First-principles data

Cu2Ge (Fm-3m) was studied in HISS, where its volume equals 15.1 Å³ per atom.
tetragonal Br5 Fr2 P1 (I4mm, No. 107) was studied in BEEF-vdW, where its formation energy equals -1.23 eV/atom.